Computed values

Calculations on a (001) film of TiGe (approx. thickness 9 Å, Si instead of the outermost Ti) with MS1 yield a work function of 4.66 eV.
Calculations on the (11-20) Rh4Zr3Mg surface (space group R-3m, #166) (9.1 Å thick film) with HSE06 yield a work function of 4.14 eV.
With r²SCAN, we obtain for the (100) surface of Ni5Zn2As (space group I4/mmm) (5.4 Å film) a work function of 4.72 eV.
Calculations on a (100) film of ScPd7Ge2 (about 8 Å thick (on the ordered crystal's own axes)) with r²SCAN yield a work function of 4.56 eV.